With DFT-r2SCAN, we obtain for La5GaSn2 in I4/mcm an E_form of -0.74 eV/atom.
Calculations on K4La3NpSe8 in R-3m with r2SCAN+rVV10 yield an E_form of -2.02 eV/atom.
With DFT-r2SCAN, we obtain for CuSi3Y3 in C2/m an E_form of -0.80 eV/atom.
Calculations on Ba2MgScSe5 in Cmc21 with r2SCAN+rVV10 yield an E_form of -1.87 eV/atom.
Calculations on BiPd6Sr12 in Im-3 with DFT-r2SCAN yield an E_form of -0.52 eV/atom.
With r2SCAN+rVV10, we obtain for C16H36Ag2N8O8 in P-1 an E_form of -0.34 eV/atom.
With DFT-r2SCAN, we obtain for MgPt2 in I41/amd an E_form of -0.72 eV/atom.
With r2SCAN+rVV10, we obtain for C20H15NO3 in P-1 an E_form of -0.16 eV/atom.
Calculations on La5S4Sb in I4/mmm with r2SCAN+rVV10 yield an E_form of -2.21 eV/atom.
Calculations on AgHfNSc2 in P4/mmm with DFT-r2SCAN yield an E_form of -0.92 eV/atom.
Calculations on Al9CaFe3 in C2/m with DFT-r2SCAN yield an E_form of -0.27 eV/atom.
Calculations on Co5Ge3Zn in P63/mcm with DFT-r2SCAN yield an E_form of 0.02 eV/atom.
Calculations on Ba2Sb2Zn in Ibam with r2SCAN+rVV10 yield an E_form of -1.07 eV/atom.
With DFT-r2SCAN, we obtain for IrP2Si3 in P1 an E_form of -0.43 eV/atom.
With r2SCAN+rVV10, we obtain for cubic perovskite RbPbCl3 in Pm-3m an E_form of -1.73 eV/atom.
Calculations on LaMoO6Sc in P312 with DFT-r2SCAN yield an E_form of -3.10 eV/atom.
Calculations on Mn2O6Pd in P-31m with r2SCAN+U+rVV10 yield an E_form of -1.33 eV/atom.
With r2SCAN+rVV10, we obtain for AuCsTe3 in C2/c an E_form of -0.49 eV/atom.
Calculations on Mn2WO5 in C2/c with r2SCAN+U yield an E_form of -2.13 eV/atom.
Calculations on ZnFeI4 in I-4 with r2SCAN+U+rVV10 yield an E_form of -0.53 eV/atom.
With DFT-r2SCAN, we obtain for Ba3InZn10 in Immm an E_form of -0.19 eV/atom.
Calculations on Cd2H6Ru in Fm-3m with DFT-r2SCAN yield an E_form of -0.01 eV/atom.
With r2SCAN+rVV10, we obtain for BrClLiNa in P63mc an E_form of -1.91 eV/atom.
With DFT-r2SCAN, we obtain for Sc2FeGe2 in C2/m an E_form of -0.68 eV/atom.
With DFT-r2SCAN, we obtain for CuY4Zn3 in P4/mmm an E_form of -0.34 eV/atom.
Calculations on C44H30N4 in P-1 with r2SCAN+rVV10 yield an E_form of 0.05 eV/atom.
Calculations on Al2Ga7Y3 in Cmmm with DFT-r2SCAN yield an E_form of -0.52 eV/atom.
With DFT-r2SCAN, we obtain for Sc3Zn4Zr in P4/mmm an E_form of -0.38 eV/atom.
Calculations on Mg8RuIr2 in Immm with DFT-r2SCAN yield an E_form of -0.22 eV/atom.
With DFT-r2SCAN, we obtain for Ca4PdGa3 in Pmm2 an E_form of -0.58 eV/atom.
Calculations on HoCoGe2 in Cmcm with DFT-r2SCAN yield an E_form of -0.61 eV/atom.
Calculations on LiPb4Rb3 in Cmcm with DFT-r2SCAN yield an E_form of -0.37 eV/atom.